Computed values

* product complex of the gas-phase protolysis Ir(acac)(CO)2 + (CH3)3CNH2 → Ir((CH3)3CNH)(CO)2 + Hacac, singlet; Hacac: acetylacetone (enol), acac: acetylacetonate: r2SCAN-D4//ωB97X-D3(BJ) (remark: not checked against measurements) enthalpy relative to the separated reactants at 298 K 71.1 kJ mol⁻¹
* cubic boron nitride (F-43m), B-site V at a perfect (undissociated) screw dislocation, Burgers vector 1/2⟨110⟩, line along ⟨110⟩, lowest core structure found, one defect per 10.2 Å of line: r²SCAN (remark: this method missed its lab check in Si) binding energy to the dislocation (positive = attractive) at a Fermi level 1.66 eV above the VBM 2.20 eV, binding energy to the dislocation (positive = attractive) at a Fermi level 3.68 eV above the VBM 2.54 eV
* anatase TiO2 (I41/amd), Cr on Ti's site, charge +2, spin 1, about Cs symmetry, nucleus: O with 1 Cr at 2.01 Å and 2 Ti at 2.13 to 2.24 Å, 2.01 Å from the atom with the most spin: PBEsol on HSE06 geometries (remark: a lower, rearranged state exists; the ground state is unsure; not a gapped ground state in this method) isotropic hyperfine parameter a for ¹⁷O -13.5 MHz, ¹⁷O anisotropic HFCC A_aniso (A∥ = A_iso + 2A_aniso) -49.7 MHz, ¹⁷O quadrupole coupling constant -9.20 MHz, net unpaired spin inside the atomic Voronoi polyhedron 0.675 electrons
* (111)-oriented bixbyite In2O3 with a bare surface, surface O atom (bonded to 3 In, and to Mo of the adsorbate; 0.3 Å below the adsorbate-free surface's top heavy atom) beside intact adsorbed MoO2Cl2, coverage 0.56 per nm²: PBEsol ΔSCF on r2SCAN+rVV10 geometries (remark: its lab check passed, but had no case like this; at best metastable, as a reacted form is lower) O 1s binding energy (referenced to the vacuum level of the adsorbate-free surface, calibrated to one measured line) 536.12 eV, O 1s BE shift from the substrate signal 1.01 eV